DFT results

Compound & Case & Method & Remark & Oxygen-17 quadrupolar coupling C_Q [MHz] \\
\hline
glassy InGaZnO₄ & O atom (bonded to 1 Ga and 2 Zn at 1.79 to 1.93 Å), defect-free quenched configuration #5 & LAK on r2SCAN geometries & such values missed their lab check; a learned potential made the glass & 3.74 \\